First-principles data

compound, space group, theory, result
ordered Hf0.5Zr0.5RhSb, "R3m, rhombohedral", r²SCAN, Fröhlich coupling constant α for electrons 0.547; conduction-band polaron binding energy 16 meV; e⁻ polaron eff. mass 1.7 m0; valence-band Fröhlich constant 0.330; h⁺ polaron binding energy 9.8 meV; effective mass of the hole polaron 0.61 m0
spinel HgAl2Se4, -, r²SCAN, Fröhlich coupling constant α for electrons 0.326; conduction-band polaron binding energy 8.9 meV; e⁻ polaron eff. mass 0.072 m0; average LO phonon energy 27 meV
CdAl4O7, C2/c, r²SCAN, Fröhlich coupling constant α for electrons 2.49; conduction-band polaron binding energy 150 meV; e⁻ polaron eff. mass 0.69 m0; valence-band Fröhlich constant 7.42; average LO phonon energy 58 meV
Cu3GaAl2Se6, C2, r²SCAN, Fröhlich coupling constant α for electrons 0.201; conduction-band polaron binding energy 7.3 meV; e⁻ polaron eff. mass 0.15 m0; valence-band Fröhlich constant 0.421; h⁺ polaron binding energy 15 meV; average LO phonon energy 36 meV